Simulation summary

We ran r2SCAN meta-GGA on Pa3S4Sc (Pm-3m) and found that its volume is 20 Å³ per atom.